DFT results

PBE+D3(BJ) run on TlGaPAs (space group R3m), (112̄0) slab, 8.3 Å thin film finished: electron affinity = 4.14 eV
r²SCAN+D3(BJ) run on chalcopyrite copper gallium selenide, (110) slab, 8.0 Å thin film finished: electron affinity = 4.07 eV [measured: CuGaSe2 (I-42d): electron affinity = 4 eV]